Calculated properties

| Crystal | Symmetry | System | Functional | Result | experiment |
|---|---|---|---|---|---|
| rhombohedral TlPt$_{2}$Se$_{3}$ | R$\bar{3}$m | - | r²SCAN+rVV10 | crystal density 9.68 g/cm3; E$_{compound}$ − E$_{competing}$ phases 11 meV/atom; E$_{coh}$ per atom 4.27 eV atom⁻¹ | - |
| Mg3Pd4Tl | Im-3m | - | r²SCAN | crystal density 8.85 g/cm3; E$_{compound}$ − E$_{competing}$ phases 12 meV/atom; E$_{coh}$ per atom 3.54 eV atom⁻¹; D(E$_{F}$) 0.36 per eV per atom | - |
| cubic CdPb$_{3}$ | Pm$\bar{3}$m | - | PBEsol | crystal density 10.81 g/cm3; D(E$_{F}$) 0.45 per eV per atom | - |
| ThOs2P2 | I4/mmm | - | r²SCAN | crystal density 12.89 g/cm3; E$_{compound}$ − E$_{competing}$ phases 93 meV/atom; E$_{coh}$ per atom 6.60 eV atom⁻¹; D(E$_{F}$) 0.37 per eV per atom | - |
| tetragonal K$_{3}$Tl$_{5}$Cu$_{12}$Te$_{16}$ | P4/mmm | - | PBEsol | crystal density 7.02 g/cm3; D(E$_{F}$) 0.46 per eV per atom | - |
| trigonal Li$_{2}$ZnSi$_{3}$ | P3m1 | - | r²SCAN | crystal density 2.93 g/cm3; E$_{compound}$ − E$_{competing}$ phases 77 meV/atom; E$_{coh}$ per atom 3.24 eV atom⁻¹; D(E$_{F}$) 0.18 per eV per atom | - |
| hexagonal YCuTe$_{2}$ | P6$_{3}$mc | - | r²SCAN+rVV10 | crystal density 6.09 g/cm3; E$_{compound}$ − E$_{competing}$ phases 35 meV/atom; E$_{coh}$ per atom 4.41 eV atom⁻¹ | - |
| CaBeSi2 | Cmcm | - | vdW-DF-cx | crystal density 2.62 g/cm3; D(E$_{F}$) 0.22 per eV per atom | - |
| hexagonal LiBaSb | P6$_{3}$/mmc | - | r²SCAN+rVV10 | crystal density 4.66 g/cm3; E$_{compound}$ − E$_{competing}$ phases -69 meV/atom; E$_{coh}$ per atom 3.36 eV atom⁻¹ | - |
| orthorhombic PbBrCl | Pnma | - | r²SCAN | crystal density 6.36 g/cm3; E$_{compound}$ − E$_{competing}$ phases -7 meV/atom; E$_{coh}$ per atom 3.06 eV atom⁻¹ | - |
| CsRbMoO4 | P3m1 | - | r²SCAN | crystal density 4.04 g/cm3; E$_{compound}$ − E$_{competing}$ phases 9 meV/atom; E$_{coh}$ per atom 4.91 eV atom⁻¹ | - |
| rhombohedral Th$_{2}$N$_{2}$BrF | R3m | - | r²SCAN | crystal density 8.22 g/cm3; E$_{coh}$ per atom 6.58 eV atom⁻¹ | - |
| rhombohedral CaLaH$_{5}$ | R$\bar{3}$m | - | r²SCAN | crystal density 3.56 g/cm3; E$_{compound}$ − E$_{competing}$ phases 33 meV/atom; E$_{coh}$ per atom 3.18 eV atom⁻¹ | - |
| LaLuAl2O6 | P21/m | - | r²SCAN | crystal density 7.33 g/cm3; E$_{compound}$ − E$_{competing}$ phases 51 meV/atom; E$_{coh}$ per atom 6.81 eV atom⁻¹ | - |
| monoclinic Mn$_{3}$As$_{4}$ | C2/m | - | r²SCAN | crystal density 6.10 g/cm3; E$_{compound}$ − E$_{competing}$ phases 66 meV/atom; E$_{coh}$ per atom 3.34 eV atom⁻¹; D(E$_{F}$) 0.28 per eV per atom | - |
| tetragonal Cu$_{3}$Te$_{2}$ | P$\bar{4}$2$_{1}$m | - | r²SCAN | crystal density 7.25 g/cm3; E$_{coh}$ per atom 3.32 eV atom⁻¹; D(E$_{F}$) 0.755 per eV per atom | - |
| cubic LiSrGaH$_{6}$ | F$\bar{4}$3m | - | r²SCAN+rVV10 | crystal density 2.86 g/cm3; E$_{compound}$ − E$_{competing}$ phases 102 meV/atom; E$_{coh}$ per atom 2.57 eV atom⁻¹ | - |
| tetragonal Na$_{2}$Zn(N$_{3}$)$_{4}$ | I$\bar{4}$2m | - | r²SCAN | crystal density 1.61 g/cm3; E$_{coh}$ per atom 3.90 eV atom⁻¹ | - |
| zircon-type YAsO$_{4}$ | - | - | r²SCAN | crystal density 4.81 g/cm3; E$_{compound}$ − E$_{competing}$ phases -191 meV/atom; E$_{coh}$ per atom 5.68 eV atom⁻¹ | density = 4.866 g/cm³ (chernovite, single crystal, calculated from X-ray cell) |
| orthorhombic Cs$_{2}$GeI$_{3}$Br | Cmc2$_{1}$ | - | r²SCAN+rVV10 | crystal density 4.30 g/cm3; E$_{compound}$ − E$_{competing}$ phases 10 meV/atom; E$_{coh}$ per atom 2.88 eV atom⁻¹ | - |
| trigonal Sr$_{2}$BeSi$_{3}$ | P3m1 | - | r²SCAN | crystal density 3.33 g/cm3; E$_{compound}$ − E$_{competing}$ phases 79 meV/atom; E$_{coh}$ per atom 3.94 eV atom⁻¹; D(E$_{F}$) 0.25 per eV per atom | - |
| tetragonal Lu$_{2}$RhIr | P4/mmm | - | r²SCAN | crystal density 14.44 g/cm3; E$_{compound}$ − E$_{competing}$ phases 17 meV/atom; E$_{coh}$ per atom 6.33 eV atom⁻¹; D(E$_{F}$) 0.31 per eV per atom | - |
| orthorhombic CaMg$_{4}$Pb$_{2}$Ge | Amm2 | - | r²SCAN | crystal density 4.77 g/cm3; E$_{compound}$ − E$_{competing}$ phases 116 meV/atom; E$_{coh}$ per atom 2.57 eV atom⁻¹; D(E$_{F}$) 0.38 per eV per atom | - |
| Re2Al | I4/mmm | - | r²SCAN+rVV10 | crystal density 15.68 g/cm3; E$_{compound}$ − E$_{competing}$ phases -62 meV/atom; E$_{coh}$ per atom 6.87 eV atom⁻¹; D(E$_{F}$) 0.45 per eV per atom | - |
| orthorhombic Na$_{3}$AlP$_{2}$ | Ibam | - | r²SCAN | crystal density 1.96 g/cm3; E$_{compound}$ − E$_{competing}$ phases -67 meV/atom; E$_{coh}$ per atom 2.92 eV atom⁻¹ | density = 1.94 g/cm³ (orthorhombic, calculated from X-ray cell) |
| monoclinic Si$_{3}$P$_{2}$S$_{7}$ | C2 | - | optB86b-vdW | crystal density 2.05 g/cm3; E$_{compound}$ − E$_{competing}$ phases 96 meV/atom | - |
| orthorhombic YRh$_{2}$Zn$_{3}$ | Cmm2 | without spin polarization | r²SCAN | crystal density 8.26 g/cm3; E$_{coh}$ per atom 3.81 eV atom⁻¹; D(E$_{F}$) 0.425 per eV per atom | - |
| trigonal BaCd$_{2}$As$_{2}$ | P$\bar{3}$m1 | - | r²SCAN | crystal density 6.13 g/cm3; E$_{compound}$ − E$_{competing}$ phases 13 meV/atom; E$_{coh}$ per atom 2.78 eV atom⁻¹ | - |
| tetragonal Y$_{2}$MgPd$_{2}$ | P4/mbm | - | r²SCAN | crystal density 6.19 g/cm3; E$_{compound}$ − E$_{competing}$ phases 2 meV/atom; E$_{coh}$ per atom 4.41 eV atom⁻¹; D(E$_{F}$) 0.70 per eV per atom | - |
| monoclinic CsTlSeS$_{2}$ | Cc | - | r²SCAN+rVV10 | crystal density 5.31 g/cm3; E$_{compound}$ − E$_{competing}$ phases 48 meV/atom; E$_{coh}$ per atom 3.04 eV atom⁻¹ | - |
| orthorhombic Na$_{2}$Be$_{2}$AsP | Pmma | - | r²SCAN | crystal density 2.63 g/cm3; E$_{coh}$ per atom 3.23 eV atom⁻¹ | - |
| K4H | P-3m1 | - | r²SCAN+rVV10 | crystal density 1.03 g/cm3; E$_{compound}$ − E$_{competing}$ phases 72 meV/atom; E$_{coh}$ per atom 1.26 eV atom⁻¹; D(E$_{F}$) 0.49 per eV per atom | - |